Computed values

SnCuAuAg (P3m1), (11-20) surface, film 4.2 angstroms in thickness
functional: DFT (PBEsol)
average nearest-neighbor distance ⟨dNN⟩: 2.565 Å
extent of the slab's atomic coordinates along the surface normal: 2.410 Å
closest atom–atom distance: 2.542 Å